Calculated properties

| crystal | system | method | remark | result |
|---|---|---|---|---|
| gaseous Rh(NH3) | name: amminerhodium | binary-encounter-Bethe (BEB) theory on G0W0 levels//ωB97X-D3(BJ) | not checked against measurements | 8 eV total electron ionisation (EI) cross-section 1.34 Å²; 10 eV total electron ionisation (EI) cross-section 3.14 Å²; 12 eV total electron ionisation (EI) cross-section 4.67 Å²; 15 eV total electron ionisation (EI) cross-section 6.57 Å²; 20 eV total electron ionisation (EI) cross-section 8.99 Å²; 30 eV total electron ionisation (EI) cross-section 11.9 Å² |
| reaction Mo(CH2CHCH2)Cp(CO)2* + O* → Mo(CH2CHCH)Cp(CO)2* + OH* on Mo(110) precovered with 9.1 O per nm² | 1.75 nm² cell | r²SCAN+rVV10//rev-vdW-DF2 | the same calculation in rev-vdW-DF2 missed its lab check on clean surfaces' barriers; the layer rearranges into a higher form than its reference, and a lower one may exist | activation energy relative to the separately adsorbed reactants 1.70 eV |